Calculated properties

r²SCAN run on CeFe6Pd9 (R-3m) finished: density = 10.07 g cm⁻³, ΔE vs. competing phases = 75 meV atom⁻¹, atomisation energy per atom = 4.53 eV per atom, electronic density of states at the Fermi level N(EF) = 0.47 per eV per atom
GGA-PBE run on LiH₃F₄ (R32) finished: volume per atom = 9.2 A^3/atom
r2SCAN+rVV10 run on Co3Se4O10Cl2 (C2/m) finished: volume per atom = 14.4 A^3/atom
r2SCAN+U+rVV10 run on MnReI₆ (P3̄1m) finished: density = 5.70 g cm⁻³, ΔE vs. competing phases = 39 meV atom⁻¹